{"compound": "Sc₂Ni₂Zn", "space_group": "Immm", "method": "r2SCAN", "density of states within about 0.2 eV of the Fermi level [states/eV per atom]": 0.599}
{"compound": "CdSnAsP", "space_group": "I212121", "method": "r2SCAN", "density of states within about 0.4 eV of the Fermi level [states/eV per atom]": 0.067, "energy of mixing from CdSnAs2 and CdSnP2 in the P-4m2 structure [meV/atom]": 1.840}
{"compound": "Sc6Sb3AsSe2", "space_group": "C2/m", "system": "(010) surface, 5.9 Å film", "method": "HSE06", "remark": "doubtful: it includes the strain energy of another functional's geometry", "surface energy [J/m²]": 1.0}
{"compound": "RhCu₅Al₆(010) surface", "space_group": "Cmmm", "system": "film 18.9 angstroms in thickness", "method": "HISS", "remark": "doubtful: it includes the strain energy of another functional's geometry", "surface energy [J/m²]": 1.2}
{"compound": "1T-SnSSe", "system": "nanosheet, 3-layer-thick film", "method": "r2SCAN+D3(BJ)", "cleavage energy [J/m²]": 0.3}
{"compound": "Bi₂Te₂Se(001) surface", "space_group": "P2₁/m", "system": "film 11.9 angstroms in thickness", "method": "PET-MAD-S 1.6 (machine-learned potential)", "surface energy [J/m²]": 0.3}
{"compound": "TaNbCN", "space_group": "R-3m", "system": "W substituting for Nb, 1 in 8", "method": "r2SCAN", "substitution energy [eV]": 2.1}
{"compound": "NbPd₈", "space_group": "I4/mmm", "method": "PET-OMAD-S (machine-learned potential)", "energy of formation [eV per atom]": -0.3}
{"compound": "Zr₂V₃Ir", "space_group": "R3̄m", "method": "HSE06", "computed band gap [eV]": 0.0}
{"compound": "In₃Ga₃As₄Sb₂", "space_group": "Pm", "system": "As-site Te (site 4 of 4), 1 in every 8 substituted", "method": "optB88-vdW", "computed gap between filled and empty levels [eV]": 0.000}
{"compound": "MgGa2GeN4", "space_group": "Pmm2", "method": "TASK", "computed band gap [eV]": 2.0}
{"compound": "GdOCl(100) surface", "space_group": "P4/nmm", "system": "film 9.7 angstroms in thickness", "method": "PBEsol+D3(BJ)+U", "largest spin moment on one atom [μB]": 6.853}
{"compound": "Ta6Mo", "space_group": "R-3", "system": "(10-11) surface, 8.2 Å film", "method": "r2SCAN", "surface energy [J/m²]": 3.0}
{"compound": "Ca₂HfO₄(100) surface", "space_group": "Pbam", "system": "film 14.2 angstroms in thickness", "method": "LDA", "computed band gap [eV]": 2.5}
{"compound": "SrSnS₃", "space_group": "R3̄", "method": "HSE06", "computed widest gap near the Fermi level [eV]": 2.568, "computed gap between filled and empty levels [eV]": 2.568}
{"compound": "AlVO4", "space_group": "Cmcm", "system": "(110) surface, 13.6 Å film", "method": "WC", "electron affinity [eV]": 6.4}
{"compound": "half-Heusler TiNiGe", "space_group": "F4̄3m", "method": "evGW0@r2SCAN", "computed band gap [eV]": 1.1}
{"compound": "Mg₅Rh₂Pt", "space_group": "Pbam", "method": "r2SCAN", "density of states within about 0.4 eV of the Fermi level [states/eV per atom]": 0.379}
{"compound": "FePb₂C₆N₆", "space_group": "P3̄", "method": "HSE06", "computed smallest direct gap [eV]": 4.766}
{"compound": "PtSeTe", "space_group": "C2/m", "system": "Te-site Sb, 1 in every 12 substituted", "method": "PET-OMat-S (machine-learned potential)", "substitution energy [eV]": 0.1}
{"compound": "ordered Zr₀.₅Ti₀.₅Te₂", "space_group": "C2/m", "system": "nanosheet, thickness 1 layer", "method": "rev-vdW-DF2", "remark": "doubtful", "density of states within about 0.2 eV of the Fermi level [states/eV per atom]": 0.374}
{"compound": "AlIn4GaSe6", "space_group": "Cm", "method": "HSE06+D3", "volume [Å³ per atom]": 28}
{"compound": "Sr₂Au₄InGa₃", "space_group": "P4̄m2", "system": "neutral Ga-site vacancy (4-fold site), 30-atom supercell, elemental reference states", "method": "vdW-DF-cx", "remark": "doubtful: it includes the strain energy of another functional's geometry", "defect formation energy [eV]": 1.3}
{"compound": "Ti₃VC₂N₂(010) surface", "space_group": "Cm", "system": "film 7.4 angstroms in thickness", "method": "HSE06", "computed band gap [eV]": 0.0}
{"compound": "OsHBr₂Cl₄", "space_group": "C2/m", "method": "LDA", "remark": "doubtful", "energy of formation [eV per atom]": -0.8}
{"compound": "TiTaB₃", "space_group": "Cmcm", "method": "PBEsol", "remark": "without LO-TO splitting", "top optical phonon [cm⁻¹]": 898}
{"compound": "Mg₃Ir₂RhIn₃(101̄0) surface", "space_group": "P6̄2m", "system": "film 6.6 angstroms in thickness", "method": "SevenNet-0 (machine-learned potential)", "surface energy [J/m²]": 1.2}
{"compound": "Hf3ZrS5Te3", "space_group": "Pm", "system": "neutral S vacancy (site 1 of 5), 24-atom cell", "method": "r2SCAN+D3(BJ)", "mean outward shift of the defect site's first shell of neighbours [Å]": -0.002, "largest shift of a host atom [Å]": 0.046}
{"compound": "Rb₂CdF₂Cl₂", "space_group": "I4/mmm", "method": "PBEsol", "hole mass (harmonic mean over directions) [m_e]": 3.567, "shear modulus (Hill average) [GPa]": 12.38, "Young's modulus (Hill average) [GPa]": 32.21, "elastic constant C11 [GPa]": 58.20, "elastic constant C12 [GPa]": 25.55}
{"compound": "Li3As", "space_group": "P63/mmc", "system": "(0001) surface, 11.7 Å film", "method": "PBEsol", "ionization potential [eV]": 3.0}
{"compound": "Ca₃SiO₅", "space_group": "P6₃mc", "system": "neutral Si-site vacancy, 36-atom supercell, elemental reference states", "method": "MACE-MPA-0 (machine-learned potential)", "defect formation energy [eV]": 13.6}
{"compound": "VNiGa", "space_group": "P-6m2", "system": "(11-20) surface, 4.1 Å film", "method": "HSE06", "density of states within about 0.2 eV of the Fermi level [states/eV per atom]": 0.890}